Task: estimate the rVV10 result for triclinic C4H12I4N2 (space group No. 2).
Answer: hole eff. mass (directional harmonic avg.) 1.359 m_0